{"compound": "Pt6SnSr2", "space_group": "C2/m", "system": "fixed Sr2Ni6Sn cell", "method": "r²SCAN", "mean distance to the nearest neighbour [Å]": 2.578, "mean distance from the Pt site to its first shell of neighbours [Å]": 2.662}